Calculated properties

When a W atom (bonded to 2 O at 2.05 to 2.07 Å and 6 W at 2.69 to 3.23 Å; bonded to the added O; in the electrode's outer plane that the polarization points towards) at interstitial O (1.9 Å into the orthorhombic Hf0.5Zr0.5O2 from the electrode's outer plane that the polarization points towards) in a stack of W(001)/orthorhombic Hf₀.₅Zr₀.₅O₂/W(001) stack with 6.0 extra O atoms per nm² is calculated with r²SCAN ΔSCF (remark: atoms' shifts narrowly missed their lab check; one small model of the interface; the stack has a lower, rebuilt form; includes a wider rearrangement of the stack), the core-level W 4f binding-energy shift (relative to the same atom without the defect) is 0.41 eV.
We ran harmonic transition-state theory on optB88-vdW//rev-vdW-DF2 on the reaction Hf(CH3)(NH3)Cp2* → Hf(CH3)(NH2)Cp2* + H* on Hf/N-terminated HfN(100) (remark: the same calculation in rev-vdW-DF2 missed its lab check on barriers) and found that its log10 of the forward rate constant in s⁻¹ (200 °C) is 9.0, its log10 of the forward rate constant in s⁻¹ (300 °C) is 9.8, its log10 of the forward rate constant in s⁻¹ (400 °C) is 10.3 and its log10 of the backward rate constant in s⁻¹ (300 °C, per site at unit coverages) is -11.1.
We ran PBE0-D3(BJ)//ωB97X-D3(BJ) on a ligand-transfer intermediate in the gas-phase reaction IrF₆ + Ga(CH₃)₃ → Ir(CH₃)F₅ + Ga(CH₃)₂F (quartet state, no reacting bonds besides the old Ir-F and the new Ga-F) (remark: not checked against measurements; strong spin-orbit coupling is left out) and found that its enthalpy at 298 K relative to the separated reactants is -158.9 kJ/mol.
When Co at the Sn position in tetragonal rutile SnO₂ (charge 0, spin 1/2, about D2h symmetry, nucleus: Sn with 6 O at 2.06 to 2.07 Å, 5.85 Å from the atom with the most spin, mean of 4 alike) is calculated with r²SCAN on HSE06 geometries, the net spin on the atom (in its Voronoi cell) is 0.000 electrons.
When a 6-atom Fe cluster on bare RuO2(110) (lowest flat-lying form) is calculated with GGA-PBEsol (remark: the slab's magnetism may be an artefact), the shortest Fe-Fe distance within the cluster is 2.30 Å, the shortest distance to a surface O atom is 1.85 Å, the net Bader charge on the cluster is 3.63 e, the net Hirshfeld spin moment on the cluster is 17.3 μB and the adhesion energy against the free cluster frozen in this shape (positive if bound) is 15.15 eV.
When the reaction Ru(CH3)Cp(CO)2* → RuCp(CO)2* + CH3* on Ru(0001) precovered with 7.5 NH per nm² (simulation cell of 1.59 nm² in the surface plane) is calculated with harmonic transition-state theory on RPBE//rev-vdW-DF2 (remark: the layer has a lower arrangement that the search missed; may be too fast, as any rise to the separated fragments isn't counted; the reactant is unbound in this method, so this means little), the log10 of the forward rate constant in s⁻¹ (200 °C) is 2.3, the log10 of the forward rate constant in s⁻¹ (300 °C) is 4.1 and the log10 of the forward rate constant in s⁻¹ (400 °C) is 5.4.
We ran HSE on Tc on Zr's site in monoclinic ZrO2 in P21/c (charge +2, spin 1/2, about C1 symmetry, nucleus: Tc with 7 O at 1.81 to 2.34 Å, part of the defect and with the most spin) and found that its net spin on the atom (in its Voronoi cell) is 0.806 electrons, its net s spin on the atom (in its PAW sphere) is 0.004 electrons, its net p spin on the atom (in its PAW sphere) is 0.004 electrons and its net d spin on the atom (in its PAW sphere) is 0.780 electrons.
We ran GGA-PBEsol on diffusion of the pair of substitutional Cl and a vacancy on Ru sites along the Σ7 (321)[-111] symmetric tilt grain boundary in CsCl-type RuAl (remark: not checked against measurements) and found that its migration barrier (along [-111]) is 2.66 eV, its migration barrier (along [1-45]) is 2.66 eV, its migration barrier in the easiest direction minus the bulk's is 0.30 eV and its migration barrier in the easiest direction minus the bulk's, plus the segregation energy is -1.88 eV.
When the reaction HCOOH* → HCO* + OH* on Ir(111) precovered with 1.9 (EtCp) per nm² (1.61 nm² cell) is calculated with rev-vdW-DF2 (remark: this method missed its lab check on clean surfaces' barriers; any barrier to entering the layer is left out), the energy of the transition state relative to the gas-phase reactant is -0.31 eV.
When As-site Ge in the core of the 30° As-core Shockley partial in GaAs in F4̄3m (Burgers vector 1/6⟨112⟩, line along ⟨110⟩, glide plane (111), core structure: glide set, with its core atoms paired along the line, one defect per 16.0 Å of line) is calculated with r²SCAN (remark: this method missed its lab check in Si; includes the potential of a charged line, which depends on the cell), the binding energy to the dislocation (positive if they attract, Fermi level 0.1 eV above the valence band) is 0.61 eV and the binding energy to the dislocation (positive if they attract, Fermi level 0.65 eV above the valence band) is 0.61 eV.
We ran binary-encounter-Bethe (BEB) theory on G0W0 levels//ωB97X-D3(BJ) on gaseous IrF2 (name: iridium difluoride) (remark: not checked against measurements) and found that its total electron-impact ionization cross section at 10 eV is 0.00871 Å², its total electron-impact ionization cross section at 12 eV is 0.302 Å², its total electron-impact ionization cross section at 15 eV is 1.08 Å², its total electron-impact ionization cross section at 20 eV is 2.76 Å², its total electron-impact ionization cross section at 30 eV is 5.25 Å² and its total electron-impact ionization cross section at 50 eV is 7.49 Å².
When gaseous Ir(PH3) (name: (phosphine)iridium) is calculated with binary-encounter-Bethe (BEB) theory on G0W0 levels//ωB97X-D3(BJ) (remark: not checked against measurements), the peak total electron-impact ionization cross section is 14.6 Å² and the electron energy at the peak of the ionization cross section is 60 eV.
When an O atom (bonded to 2 In and 1 Ga; 2.90 Å from the defect) at an O vacancy holding two H (charge +2; as one H on metal and a hydroxyl; the missing O was bonded to 2 In and 1 Ga; nearest metals Ga at 1.7 Å, In at 2.3 Å, In at 2.9 Å, In at 3.3 Å and Zn at 3.4 Å) in amorphous 3:1:1 indium-gallium-zinc oxide is calculated with LAK on r²SCAN geometries (remark: such values missed their lab check; a learned potential made the glass; includes a lasting rearrangement of the glass), the quadrupole coupling C_Q of ¹⁷O is 5.65 MHz.
We ran r²SCAN+rVV10 on the reaction Si-CH3 + CH3OH → Si-OCH3 + CH4 of one molecule with one Si-CH3 bond in porous OSG low-k dielectric (SiCOH) with Si:CH3 = 3:2 (represented by Si₂₇C₁₈O₄₅H₅₄) (at one 1.85 Å bond picked for a low product, with the attacked Si bonded to 3 O and 1 C, and the leaving C to 3 H and 1 Si at angles of 111°, 111° and 112° to the bond, with the molecule beside it, before it reacts) (remark: the glass is a bond-switching model) and found that its Bader charge of the attacked Si is 3.15 e, its Bader charge of the leaving C is -0.74 e, its Bader charge of the molecule's O is -1.17 e and its Bader charge of the transferred H is 0.61 e.
When the bimolecular gas-phase exchange Sc(CH₃)₂Cl + Al(CH₃)₃ → Sc(CH₃)₃ + Al(CH₃)₂Cl is calculated with collision-limit rate theory on ωB97M-V//ωB97X-D3(BJ) (remark: not checked against measurements; no saddle was found, and the real rate may be far lower; the pair may be trapped as a complex), the log10 of an upper bound on the rate constant in cm³ molecule⁻¹ s⁻¹ (100 °C, high-pressure limit) is -17.8, the log10 of an upper bound on the rate constant in cm³ molecule⁻¹ s⁻¹ (200 °C, high-pressure limit) is -15.8, the log10 of an upper bound on the rate constant in cm³ molecule⁻¹ s⁻¹ (300 °C, high-pressure limit) is -14.5 and the log10 of an upper bound on the rate constant in cm³ molecule⁻¹ s⁻¹ (400 °C, high-pressure limit) is -13.6.
We ran HSE06 + one-dimensional multiphonon theory on Ge at the Ga position paired with a N vacancy in hexagonal GaN (M_tot = 1 μ_B at q = +1, M_tot = 0 μ_B at q = 0) (remark: other routes probably dominate; such values missed their lab check badly, and real capture can be far faster) and found that its direct multiphonon capture cross-section at 300 K (electron capture at charge +1) is 6.7e-15 cm², its direct multiphonon capture cross-section at 150 K (electron capture at charge +1) is 1.3e-14 cm², its direct multiphonon capture cross-section at 450 K (electron capture at charge +1) is 4.3e-15 cm², its direct multiphonon capture coefficient at 300 K (electron capture at charge +1) is 1.7e-07 cm³/s and its activation energy of the capture cross-section near 300 K (electron capture at charge +1) is -0.03 eV.
When the aqueous cleavage of the Si-N bond of Si(CH3)2(NH2)-NHSiH3 (a cluster model of SiCN) by OH⁻ with N(CH3)4⁺ (3 further explicit waters, etchant at 1 mol/L, its parts already together, associative path) is calculated with LC-ωPBE-D3(BJ)/SMD//B3LYP-D4 (remark: this method missed its lab check; the change with temperature is unreliable; ωB97M-V's Si-N barriers are far below those from measured etch rates), the log10 of the Eyring rate per bond in s⁻¹ (80 °C, 1 mol/L of preassociated etchant) is -1.4.
When a PKA on the Al sublattice of AlSb in F4̄3m (9.95 eV PKA bonded to 4 Sb, 144-atom supercell, 0 K, recoil along [0.27 -0.77 1], 48° from the direction to a bonded neighbor, impact parameter 1.1 Å relative to the Al atom 4.2 Å ahead, single trajectory) is calculated with r²SCAN molecular dynamics, the potential energy over the perfect crystal's (at 405.86 fs) is 7.05 eV and the potential energy over the perfect crystal's (at 610.39 fs) is 6.52 eV.
We ran LAK on r²SCAN geometries on a Zn atom (with a share of the trapped electrons; neighbours O at 1.87, 1.89 and 1.89 Å; nearest metal Zn at 2.91 Å; 2.4 Å from the defect) at an O vacancy (charge 0; the missing O was bonded to 2 In and 2 Zn; nearest metals In at 1.5 Å, Zn at 1.9 Å, Zn at 2.4 Å, In at 2.5 Å and Zn at 2.9 Å) in amorphous In-Zn oxide (In:Zn = 1:2) (remark: such values missed their lab check; a learned potential made the glass; includes a lasting rearrangement of the glass) and found that its quadrupole coupling C_Q of ⁶⁷Zn is 52.1 MHz and its field-gradient asymmetry η is 0.15.
When SiI₂CH₃* → SiICH₃* + I* on the Mo/Si-terminated (110) surface of tetragonal MoSi₂ is calculated with r²SCAN+rVV10//rev-vdW-DF2 (remark: the same calculation in rev-vdW-DF2 missed its lab check; further bonds break past the saddle; the top lies below the separated reactants or products), the activation barrier from the adsorbed reactant is 0.15 eV.
We ran r²SCAN+rVV10//rev-vdW-DF2 on the elementary step TaF₅* → TaF₄* + F* on the Si-terminated (101̄2) surface of TaSi₂ at a preadsorbed Si coverage of 15.7 nm⁻² (simulation cell of 1.53 nm² in the surface plane) (remark: the same calculation in rev-vdW-DF2 missed its lab check on clean surfaces' barriers; the surface itself rearranges; the layer rearranges into a lower form than its reference; the layer has a lower arrangement that the search missed; the layer is metastable) and found that its reverse activation barrier from the separately adsorbed products is 0.08 eV.
When Sb on La's site in hexagonal La2O3 in P-3m1 (net spin 1 μB at charge +1 and 0 μB at charge 0) is calculated with HISS (remark: one charge is never the lowest (negative U); the host also self-traps holes; such values missed their lab check), the vertical emission energy if radiative (hole capture at charge 0) is 1.12 eV and the vertical photoionization energy (hole release from charge +1) is 3.76 eV.
We ran HSE06 on r²SCAN geometries on a Ga atom (bonded to 4 O at 1.81 to 1.94 Å) in amorphous Ga-Zn oxide (Ga:Zn = 1:5) (defect-free, quenched sample 4) (remark: such values missed their lab check; a learned potential made the glass) and found that its quadrupole coupling C_Q of ⁷¹Ga is 22.0 MHz.
When interstitial H near the interface of amorphous SiO2 on β-Ga2O3(-201) (5.2 Å into the β-Ga2O3 from interface 1, bonded to 1 O at charge +1, bonded to 1 Ga at charge -1, Fermi level at the VBM of β-Ga2O3, against H2 molecules) is calculated with r²SCAN (remark: one site in one model; the H stays a proton, with its electrons on the stack's own atoms; not checked against measurements), the formation energy (charge 0) is 1.68 eV.
We ran r²SCAN on vacancy-assisted Mo migration in Au in Fm3̄m (Au-site substitutional–vacancy pair, vacancy also on the Au site) and found that its Bader charge of Mo (at the transition state) is 1.02 e, its magnetic moment of Mo (at the transition state) is 3.10 μB, its relaxation volume (at the transition state) is -2.5 Å³ and its shortest Mo-Au distance (at the transition state) is 2.71 Å.
When C at the O position paired with Ta at the Hf position in monoclinic HfO₂ (defect charge -1, O site with CN = 4, host d(O–Hf) = 2.14–2.25 Å) is calculated with r²SCAN (remark: such values missed their lab check), the initial-state O 1s binding-energy shift from the perfect crystal (one atom 4.7 Å from the defect's centre) is -0.33 eV and the initial-state O 1s binding-energy shift from the perfect crystal (one atom 5.0 Å from the defect's centre) is -0.34 eV.
We ran r²SCAN+rVV10 on one N2 molecule in a-As₂Se₃ (lowest-energy interstitial site of one cell, centre 2.84 Å from the nearest pristine host atom, shortest contact with the host N···Se 3.15 Å, static configuration) (remark: a learned potential made the glass) and found that its Bader charge of the molecule is -0.06 e, its bond length in the molecule is 1.113 Å, its largest displacement of an atom of the glass is 0.43 Å and its strain energy of the glass is 0.10 eV.
When a Ge vacancy in alpha-quartz GeO₂ in P3₁21 (spin-polarized, total moment 0 μB at charge state -2 and 1 μB at charge state -3, not the lowest-energy structure but a metastable one at charge state -2) is calculated with HSE (remark: a lower electronic state was found; one charge is never the lowest (negative U); an unsure charge correction; such values missed their lab check), the relaxation energy (charge -2, from the geometry of charge -3) is 4.50 eV.
We ran CCSD(T)//ωB97X-D3(BJ) on the reaction of TaF₅ with CH₃CH₂OH to form Ta(CH₃CH₂O)F₄ and HF in the gas phase (remark: the same calculation in ωB97M-V missed its lab check on activation energies; the saddle lies below the separated products; its basis overbinds saddles with such heavy atoms, so the barrier is probably too low) and found that its activation enthalpy at 298 K (from separated reactants, singlet path) is -20.7 kJ/mol.
We ran TASK on r²SCAN geometries on anatase TiO2 (I41/amd) with Zr on 1.56% of the Ti sites (4.6×10²⁰ cm⁻³) (periodic array of neutral dopants, at the undoped r2SCAN lattice, no spin-orbit coupling) (remark: the same calculation in HSE06 missed its lab check) and found that its calculated change in the band gap on doping (between the host-like band edges) is 0.018 eV.
We ran HSE06 ΔSCF on r²SCAN geometries on a Ga atom (neighbours O at 1.91, 1.93, 1.95 and 2.05 Å; H at 1.59 Å; nearest metal Ga at 3.00 Å; 1.59 Å from the defect) at an O vacancy holding one H (charge -1; as H on metal; the missing O was bonded to 1 In, 1 Ga and 1 Zn; nearest metals Zn at 1.5 Å, Ga at 1.8 Å, In at 2.0 Å, Ga at 2.7 Å and Zn at 3.5 Å) in amorphous 2:1:1 indium-gallium-zinc oxide (remark: not checked against measurements; a learned potential made the glass; the structure isn't a minimum in HSE06; it may ionize in a larger cell; metals trap two of the electrons, and in HSE06 such forms are almost never as stable as charge +1; without the cell's charged background, about 0.2 eV higher per unit of positive charge) and found that its core-level Ga 2p binding-energy shift (relative to its element's mean in the defect-free film) is -0.70 eV.
We ran HSE06 on r²SCAN geometries on GaP in F4̄3m (pure shear stress on the (111) plane in the [11̄0] direction) (remark: on a coarse k-mesh that may miss the band edges) and found that its band gap (at r2SCAN's highest stress) is 0.00 eV.